Computed values

[DFT-PBEsol] monoclinic PdVGeSi (Pm, monoclinic): mean distance from the V site to its 10 nearest neighbours = 2.660 Å